Q: What does r2SCAN meta-GGA give for Cs₃TaO₅ in #8?
A: The volume is 23.4 Å³/atom.

Q: What does HSE06 hybrid DFT give for HgCuYCaO₄ in #10?
A: The net moment is 0.00 μB/atom.

Q: What does r2SCAN meta-GGA give for Sn₄Hf₅ in #193?
A: The energy of formation is -0.44 eV/atom.

Q: What does r2SCAN meta-GGA give for Hg₂Ta₃Sc₂C₄ in #164?
A: The bulk modulus is 158 GPa.

Q: What does r2SCAN meta-GGA give for Nb2O3 in C2/c?
A: The shear modulus is 114 GPa and the Young's modulus is 294 GPa.

Q: What does r2SCAN meta-GGA give for HfAg₂O₃ in #12?
A: The bulk modulus is 117 GPa.

Q: What does r2SCAN+U give for a (10-1) slab of Mo₄AlNiCs₂O₁₆ in #2 (on: anion)?
A: The adsorption energy of H on an anion is -1.86 eV.

Task: estimate the r2SCAN meta-GGA result for Nb₂Zr₃Ge₃ in #193.
Answer: volume 18.6 Å³/atom

Task: estimate the r2SCAN+rVV10 result for CdSe₂O₅ in #15.
Answer: energy of formation -1.02 eV/atom
When CdSe2O5 (phase not stated) is measured, the formation enthalpy is -827.7 kJ/mol (298 K, approximate, derived from dissolution enthalpy, acid solution calorimetry).

Task: estimate the r2SCAN meta-GGA result for Al₄Ca in #139.
Answer: bulk modulus 60 GPa

Task: estimate the an estimate of Ce³⁺'s light (r2SCAN+U ΔSCF and a learned potential's force constants) result for W₂MgCaO₈ in #118.
Answer: estimated Stokes shift of Ce³⁺ 0.51 eV and estimated width of each of Ce³⁺'s two emission bands at 300 K 300 meV

Task: estimate the r2SCAN meta-GGA result for HfAl₃₀MnO₄₈ in #1.
Answer: shear modulus 145 GPa and Young's modulus 364 GPa

Q: What does r2SCAN meta-GGA give for LuTa4Re3Os2 in P4/mmm?
A: The volume is 16.6 Å³/atom.

Task: estimate the PBEsol against the same mixture relaxed again result for K₂B₃C₁₃ in #191 (compare: mixture).
Answer: energy in PBEsol above the mixture of its competing phases 47 meV per atom

Q: What does r2SCAN meta-GGA give for the (01-12) surface of Cu3Be8Al in R3m?
A: The surface energy is 2.07 J/m2.

Q: What does r2SCAN+rVV10 give for Ta14W2Bi in I4/mmm (no spin)?
A: The volume is 17.9 Å³/atom.